Computed values

Formula; Symmetry; Case; Functional; Remark; Result
cubic K2ScO6Cl; Fm-3m, No. 225; -; SCAN+rVV10; -; volume 11.0 Å³/atom
monoclinic ScNbO4; C2/m, No. 12; +0.8% equibiaxial strain in (001); r2SCAN; -; "energy relative to the unstrained cell 1.965 meV/atom; mean in-plane stress, positive in tension 2.810 GPa"
rhombohedral Al5As2P3; R3m, No. 160; +0.75% equibiaxial strain in (0001); r²SCAN+D4; -; calculated band gap 1.67 eV
tetragonal Ti2WPd; P4/mmm, No. 123; -; PBEsol; -; formation energy -0.37 eV/atom
rhombohedral Al5P3BiSb; R3m, No. 160; -; r2SCAN; without LO-TO splitting; highest zone-center phonon frequency 443 cm-1
triclinic CsHHfF6; P1, No. 1; -; PBEsol; without LO-TO splitting; highest zone-center phonon frequency 1549 cm-1
monoclinic MgZn5S4Te2; Cm, No. 8; at the lattice parameters of CdZn5S4Te2; HSE06; -; calculated smallest direct gap 1.968 eV
monoclinic Co2AgAl2; C2/m, No. 12; -; r2SCAN; doubtful; volume 13.8 Å³/atom